Simulation summary

Formula	Method	Remark	Standard deviation over sites of the filled Kohn-Sham level of H (charge -1) [eV]
interstitial H in amorphous In-W oxide (In:W = 14:1)	HISS	a learned potential made the glass; leaves out levels buried in the valence band	0.20